HfZr3Pb2As2 [No. 156] was studied in optB88-vdW, where its density of states within about 0.2 eV of the Fermi energy equals 0.742 states/eV per atom.

Within DFT (PBEsol), Sr4TiRuO8 [No. 65] is found to have a total magnetic moment per atom of 0.14 Bohr magnetons per atom.

RbY2TlSe4 [P-6m2] was studied in hybrid DFT (HSE06), where its a-axis lattice constant equals 4.187 Å, its unit-cell parameter c equals 15.74 Å, its calculated density equals 5.443 g/cm³ and its mean nearest-neighbor separation equals 3.007 Å.

Within OFR2, CoPt5 [No. 123] is found to have a cell volume per atom of 14.4 Å^3/atom.

ScAuSn [No. 194] was studied in OFR2, where its E_form equals -0.60 eV atom⁻¹.

Within DFT (r2SCAN), NbMoF6 [No. 225] is found to have a maximum local spin moment of 2.409 μ_B.

ZrMoCrN3 [No. 44] was studied in N12, where its density of states within about 0.2 eV of the Fermi energy equals 0.620 states/eV per atom.

Sr2Mg2SiGe [No. 99] was studied in DFT (PBEsol), where its cell volume per atom equals 25.4 Å^3/atom.

Within r²SCAN+D3(BJ), C10H9NO2 [P21] (at 4 GPa) (remark: without LO-TO splitting) is found to have a highest Γ-point phonon frequency of 3252 cm-1.

Within DFT (PBEsol), TiV5Ge2 [No. 115] (at 12 gigapascals) is found to have a cell volume per atom of 12.7 Å^3/atom.

W2Mo2SSe7 [P3m1] (+1.5% biaxial strain in the (0001) plane) was studied in HSE06@PBE, where its calculated band gap equals 0.76 eV.

Within DFT (r2SCAN), Zr2Ru6C [No. 225] is found to have a density of states within about 0.2 eV of the Fermi energy of 0.782 states/eV per atom.